Simulation summary

r2SCAN+rVV10 gives a surface O atom (bonded to 3 Hf, and to Hf of the adsorbate; 1.5 Å below the adsorbate-free surface's top heavy atom) beside the adsorbed product of the step O-H* + O-Hf(C5H5)(NMe2)2* → (O)2Hf(C5H5)(NMe2)* + HNMe2 (earlier: HfCp(NMe2)3 binds at O-H and loses NMe2 as HNMe2) on hydroxylated monoclinic HfO2(-111), with 2.3 terminal OH and 2.3 bridging OH per nm² (coverage 0.76 per nm²) (remark: the product may have lower forms) a shortest O–Hf bond length of 2.07 Å, a longest O–Hf bond length of 2.24 Å and a r(O_surf–Hf_ads) of 2.78 Å.
r2SCAN+rVV10//rev-vdW-DF2 predicts that the reaction SiClF2* → SiF2* + Cl* on Si-terminated tetragonal WSi2(112) (remark: the same calculation in rev-vdW-DF2 missed its lab check; the saddle has no imaginary mode on a rigid slab; the surface itself rearranges) has an activation energy from the adsorbed reactant of 0.15 eV.
RPBE + defect scattering theory predicts that Al-site Mg in ZrAl₃ [I4/mmm] (Al 4e site, D0_23 structure) (remark: not checked against measurements) has a direction-averaged residual resistivity per atomic percent in the dilute limit of 3.07 μΩ cm per at.%.
LAK on r2SCAN geometries gives an O atom (bonded to 3 In; 1.78 Å from the defect) at interstitial H (charge -1; as a hydroxyl; nearest metals Zn at 2.3 Å, Zn at 2.6 Å, Zn at 2.6 Å, In at 2.7 Å and Ga at 3.0 Å) in amorphous InGaZnO_x (In/Ga/Zn molar ratio 5/1/3) (remark: such values missed their lab check; a learned potential made the glass; it may ionize in a larger cell; metals trap two of the electrons, and in HSE06 such forms are almost never as stable as charge +1; the sign means little, as η is near 1) a ¹⁷O NMR quadrupolar coupling parameter C_Q of -3.58 MHz.